Calculated properties

- reaction WOF4(g) + SiH(CH3)3(g) → W(s) + SiF4(g) + CO(g) + H2(g) + 2 CH4(g): ωB97M-V with measured sublimation enthalpies (remark: this method missed its lab check) change in enthalpy on reaction, ΔH, at 298 K -2.40 eV
- reaction Pt(CH3)3Cp(g) + 2 CH3CH2OH(g) → Pt(s) + CpH(g) + 2 CH3CHO(g) + 3 CH4(g): ωB97M(2) with measured sublimation enthalpies (remark: the same calculation in ωB97M-V missed its lab check) change in enthalpy on reaction, ΔH, at 298 K -1.72 eV
- 1:3 reaction of gaseous TiI4 and SiH3CH3 yielding one formula unit of solid TiSi2 plus SiI4(g), 3 H2(g) and 3 CH4(g): ωB97M(2) with measured sublimation enthalpies and rev-vdW-DF2's formation energy of the solid (remark: the same calculation in ωB97M-V missed its lab check) change in enthalpy on reaction, ΔH, at 298 K -1.07 eV
- overall reaction NiCl2(g) + (1/4) Si2H6(g) → Ni(s) + (1/2) SiCl4(g) + (3/4) H2(g): ωB97M-V with measured sublimation enthalpies (remark: this method missed its lab check) change in enthalpy on reaction, ΔH, at 298 K -2.90 eV
- reaction Ru(C6H6)(tmm)(g) + 10 HCHO(g) → Ru(s) + 5 C2H2(g) + 10 CO(g) + 11 H2(g), tmm: trimethylenemethane: ωB97M(2) with measured sublimation enthalpies (remark: the same calculation in ωB97M-V missed its lab check) change in enthalpy on reaction, ΔH, at 298 K 9.57 eV
- the reaction Ir(hfac)(CO)2(g) + 5/2 O2(g) → Ir(s) + 5/2 CF2O(g) + 2 CO2(g) + 5/2 CO(g) + HF(g), hfac: hexafluoroacetylacetonate: ωB97M-V with measured sublimation enthalpies (remark: this method missed its lab check) change in enthalpy on reaction, ΔH, at 298 K -9.89 eV
- MoF6 + 21/2 SiH2Cl2 → MoSi2 + 3/2 SiF4 + 7 SiHCl3 + 7 H2, with MoSi2 solid and all other species gaseous: CCSD(T) with measured sublimation enthalpies and rev-vdW-DF2's formation energy of the solid change in enthalpy on reaction, ΔH, at 298 K -11.54 eV
- reaction Cu(P(CH3)3)Cp(g) + 1/2 chd(g) → Cu(s) + 1/2 C6H6(g) + CpH(g) + P(CH3)3(g), chd: 1,3-cyclohexadiene: ωB97M(2) with measured sublimation enthalpies (remark: the same calculation in ωB97M-V missed its lab check) change in enthalpy on reaction, ΔH, at 298 K 0.16 eV
- reaction 2 Ni(dmap)2(g) + 9/2 [AlH(CH3)2]2(g) → Ni2Al3(s) + 6 Al(CH3)3(g) + 4 CH3N(CH3)CH2C(CH3)O(g) + 13/2 H2(g), dmap: 1-dimethylamino-2-propoxide: CCSD(T) with measured sublimation enthalpies and rev-vdW-DF2's formation energy of the solid change in enthalpy on reaction, ΔH, at 298 K 2.63 eV
- reaction MoF6(g) + 3/2 Si2H6(g) → Mo(s) + 3 SiF2(g) + 9/2 H2(g): ωB97M(2) with measured sublimation enthalpies (remark: the same calculation in ωB97M-V missed its lab check) change in enthalpy on reaction, ΔH, at 298 K -3.83 eV
- reaction 5 MoH2Cp2(g) + 3 SiH3N(CH3)2(g) → Mo5Si3(s) + 10 CpH(g) + 3 CH3NCH2(g) + 6 H2(g): CCSD(T) with measured sublimation enthalpies and rev-vdW-DF2's formation energy of the solid change in enthalpy on reaction, ΔH, at 298 K -0.08 eV
- the reaction 1/2 [RhCl(PF3)2]2(g) + 1/2 HCHO(g) → Rh(s) + 2 PF3(g) + 1/2 CO(g) + HCl(g): ωB97M-V with measured sublimation enthalpies (remark: this method missed its lab check) change in enthalpy on reaction, ΔH, at 298 K 0.65 eV